Simulation summary

| Crystal | Symmetry | Case | Theory | Remark | Result |
|---|---|---|---|---|---|
| Hf-doped SnO<sub>2</sub> (P42/mnm, 2.08% of Sn sites substituted, 5.7×10²⁰ cm⁻³) | - | periodic array of neutral dopants, at the undoped r2SCAN lattice, no spin-orbit coupling | r2SCAN | not checked against measurements | shift of the valence band edge on doping (aligned at the host's cores) 0.000 eV; spectral weight kept by the valence band edge 100 %; share of the valence band edge on Hf 0.0 %; shift of the conduction band edge on doping (aligned at the host's cores) 0.077 eV; spectral weight kept by the conduction band edge 98 %; share of the conduction band edge on Hf 0.4 % |
| reactant complex of the gas-phase protolysis Co(tmeda)Cl2 + N2H4 → Co(NH2NH)(tmeda)Cl + HCl | - | quartet; tmeda: tetramethylethylenediamine | ωB97M-V//ωB97X-D3(BJ) | not checked against measurements | enthalpy at 298 K relative to the separated reactants -73.6 kJ/mol |
| amorphous SiBCN with 8% H (modelled as Si28B24N54C8H10) | - | one Ar atom, at one cell's bottleneck, in a ring of 8 Si, 3 B and 11 N atoms, centred 1.98 Å from the nearest atom of the undisturbed glass, closest contact Ar to H 2.27 Å | r2SCAN+rVV10 | not checked against measurements; the glass is a bond-switching model; counted from a lower form of the glass | barrier to diffusion (highest point of the easiest path through the glass, relative to the lowest site) 1.81 eV |
| monoclinic HfO2 | P21/c | Fe on Hf's site, charge +1, spin 5/2, about C1 symmetry, nucleus: O with 1 Fe at 1.98 Å and 3 Hf at 2.18 to 2.46 Å, 1.98 Å from the atom with the most spin | r2SCAN on HSE06 geometries | in a test radical the isotropic part was over 25% off the all-electron value | isotropic ¹⁷O hyperfine coupling a -4.71 MHz; axial ¹⁷O hyperfine coupling b (A∥ = a + 2b) 1.47 MHz |
| surface reaction Co(TMEDA)Cl<sub>2</sub>(ads) + Al(CH<sub>3</sub>)<sub>3</sub>(ads) → Co(TMEDA)Cl(ads) + Al(CH<sub>3</sub>)<sub>3</sub>Cl(ads) on CoAl(110) with Al/Co termination | - | tmeda: tetramethylethylenediamine | RPBE//rev-vdW-DF2 | may include the slab's own magnetism; the program warned about an electronic state; only an estimate, as no saddle converged; further bonds break past the saddle | activation barrier from the separately adsorbed reactants 2.38 eV |
| isolated Fe atom on defective free-standing ML 1H-MoSe<sub>2</sub> (one V_Se, upper Se sublayer) | - | where it lands from below | r2SCAN+rVV10 | - | Bader charge of Fe 0.68 e; Hirshfeld moment of Fe 2.89 μB; net spin moment 2 μB; shortest Fe-Se distance 2.31 Å; shortest Fe-Mo distance 2.64 Å |
| α-gallium oxide | - | substitutional N impurity at the O site, charge -1, no free-carrier scattering, 1e20 defects/cm³ | HSE06 (partly with r2SCAN force constants) + T-matrix and Boltzmann transport | the same calculation in r2SCAN missed its lab check on dopants that give free carriers; the defect's scattering is probably a little low | mean phonon-defect scattering rate (1.5 THz) 0.13 ns⁻¹; mean phonon-defect scattering rate (2 THz) 0.54 ns⁻¹; mean phonon-defect scattering rate (3 THz) 7.0 ns⁻¹; mean phonon-defect scattering rate (4 THz) 31 ns⁻¹; mean phonon-defect scattering rate (6 THz) 23 ns⁻¹; mean phonon-defect scattering rate (8 THz) 47 ns⁻¹ |
| InGaZnO<sub>4</sub> (amorphous, quench rate = 3 K/ps) | - | O atom (bonded to 1 In, 1 Ga and 1 Zn; 3.48 Å from the defect) at interstitial H (charge +1; as a hydroxyl; nearest metals Zn at 2.4 Å, In at 2.7 Å, Zn at 2.9 Å, Ga at 3.0 Å and Zn at 3.0 Å) | LAK on r2SCAN geometries | such values missed their lab check; a learned potential made the glass; includes a lasting rearrangement of the glass | quadrupole coupling C_Q of ¹⁷O 4.85 MHz |